First-principles data

With transition-state theory on rev-vdW-DF2//r²SCAN+rVV10, we obtain for the reaction [C6H5S]* + HfCp(NMe2)3 → NMe2* + [C6H5S]Hf(C5H5)(NMe2)2 (HfCp(NMe2)3 = (cyclopentadienyl)tris(dimethylamido)hafnium) at a full inhibitor layer of benzenethiol (bound by PhSH + OH* → C6H5S* + H2O; 4.2 per nm²) on amorphous HfO2 with 6.7 OH per nm² (1.19 nm² cell, gas at 10 Pa) (remark: not checked against measurements; a higher saddle may lie on the way; from a constrained structure, not a true saddle; one patch of a glass that a learned potential made; with estimated vibrations) a lg(r_net / s⁻¹) per site, competing pathways excluded, T = 150 °C of -42.3, a lg(r_net / s⁻¹) per site, competing pathways excluded, T = 250 °C of -35.6 and a lg(r_net / s⁻¹) per site, competing pathways excluded, T = 350 °C of -31.0.
With transition-state theory on optB88-vdW//r²SCAN+rVV10, we obtain for the reaction O-H* + WOCl4 → O-WOCl3* + HCl on amorphous Al2O3 surface bearing 7.2 OH groups per nm² (surface cell area 1.11 nm², p = 10 Pa) (remark: r2SCAN+rVV10 missed its lab check on sticking probabilities; a higher saddle may lie on the way; includes a surface proton's move; one patch of a glass that a learned potential made; other bonds change too; the slab has a lower form) a lg(r_net / s⁻¹) per site, competing pathways excluded, T = 150 °C of 4.1, a lg(r_net / s⁻¹) per site, competing pathways excluded, T = 250 °C of 4.1, a lg(r_net / s⁻¹) per site, competing pathways excluded, T = 350 °C of 4.1 and a lg(r_net / s⁻¹) per site, competing pathways excluded, T = 450 °C of 4.0.
With transition-state theory on r²SCAN+rVV10, we obtain for the reaction acetone → C3H5O* + H* (by C-H scission) on bare copper(111) (surface cell area 0.88 nm², p = 10 Pa) (remark: this method missed its lab check on sticking probabilities; assumes that the H is carried off) a lg(r_net / s⁻¹) per site, competing pathways excluded, T = 150 °C of -2.1, a lg(r_net / s⁻¹) per site, competing pathways excluded, T = 250 °C of -1.7, a lg(r_net / s⁻¹) per site, competing pathways excluded, T = 350 °C of -1.4 and a lg(r_net / s⁻¹) per site, competing pathways excluded, T = 450 °C of -1.2.
Calculations on the reaction Ru(EtCp)(NC4H4) → Ru(EtCp)* + NC4H4* (Ru(EtCp)(NC4H4) = (ethylcyclopentadienyl)(pyrrolyl)ruthenium) at a full inhibitor layer of (dimethylamino)trimethylsilane (bound by SiMe3(NMe2) → SiC5H14N* + ½ H2; 1.9 per nm²) on bare ruthenium(0001) (surface cell area 1.57 nm², p = 10 Pa) with transition-state theory on rev-vdW-DF2//r²SCAN+rVV10 (remark: not checked against measurements; from a constrained structure, not a true saddle; the inhibitors move aside, over an unknown barrier; the product can fall back, so it assumes a further step that takes 1 s; the top may be a constrained point on the way into the layer; with estimated vibrations) yield a lg(r_net / s⁻¹) per site, competing pathways excluded, T = 150 °C of -9.2, a lg(r_net / s⁻¹) per site, competing pathways excluded, T = 250 °C of -10.0 and a lg(r_net / s⁻¹) per site, competing pathways excluded, T = 350 °C of -10.6.
With transition-state theory on HSE06-D3(BJ)//r²SCAN+rVV10, we obtain for the reaction O-H* + MoCp2H2 → O-MoH(C5H5)2* + H2 (MoCp2H2 = bis(cyclopentadienyl)dihydridomolybdenum) at a full inhibitor layer of (dimethylamino)trimethylsilane (bound by SiMe3(NMe2) + H* → SiC3H9* + C2H7N; 2.8 per nm²), less one molecule per cell, on amorphous SiO2 surface bearing 4.1 OH groups per nm² (surface cell area 1.45 nm², p = 10 Pa) (remark: not checked against measurements; a spectator ligand has slipped on or left its metal; one patch of a glass that a learned potential made; the slab has a lower form; with estimated vibrations) a lg(r_net / s⁻¹) per site, competing pathways excluded, T = 150 °C of -23.2, a lg(r_net / s⁻¹) per site, competing pathways excluded, T = 250 °C of -18.8 and a lg(r_net / s⁻¹) per site, competing pathways excluded, T = 350 °C of -15.9.
With transition-state theory on r²SCAN+rVV10, we obtain for the reaction [CH3S]* + HfCl4 → Cl* + [CH3S]HfCl3 at a full inhibitor layer of methanethiol (bound by MeSH → CH3S* + ½ H2; 8.1 per nm²), less one molecule per cell, on bare W(110) (1.48 nm² cell, gas at 10 Pa) (remark: not checked against measurements; a lower path may exist; the reference layer relaxed to a lower form; with estimated vibrations) a lg(r_net / s⁻¹) per site, competing pathways excluded, T = 150 °C of -11.0, a lg(r_net / s⁻¹) per site, competing pathways excluded, T = 250 °C of -9.2 and a lg(r_net / s⁻¹) per site, competing pathways excluded, T = 350 °C of -7.9.
With transition-state theory on optB88-vdW//r²SCAN+rVV10, we obtain for the reaction N-H* + HfI4 → N-HfI3* + HI on amorphous Si3N4 with 4.3 NH2 and 4.3 NH per nm² (1.16 nm² cell, gas at 10 Pa) (remark: r2SCAN+rVV10 missed its lab check on sticking probabilities; includes a surface proton's move; its edge-sharing tetrahedra may be unusually reactive; one patch of a glass that a learned potential made; other bonds change too; the adsorbed by-product has given its proton to another atom; the slab has a lower form) a lg(r_net / s⁻¹) per site, competing pathways excluded, T = 150 °C of 0.7, a lg(r_net / s⁻¹) per site, competing pathways excluded, T = 250 °C of 2.8, a lg(r_net / s⁻¹) per site, competing pathways excluded, T = 350 °C of 3.7 and a lg(r_net / s⁻¹) per site, competing pathways excluded, T = 450 °C of 3.9.
With transition-state theory on r²SCAN+rVV10, we obtain for the reaction MoOF4 → MoOF3* + F* at a full inhibitor layer of acetylacetone (enol) (bound by Hacac → C5H7O2* + ½ H2; 3.4 per nm²) on bare TiN(100) (1.78 nm² cell, gas at 10 Pa) (remark: not checked against measurements; each molecule is taken to wait as the bound ion; its electronic state is in doubt; the adsorbed precursor is ionized, so this holds only at about one per cell; the product can fall back, so it assumes a further step that takes 1 s; with estimated vibrations) a lg(r_net / s⁻¹) per site, competing pathways excluded, T = 250 °C of -4.8, a lg(r_net / s⁻¹) per site, competing pathways excluded, T = 400 °C of -4.2 and a lg(r_net / s⁻¹) per site, competing pathways excluded, T = 550 °C of -5.1.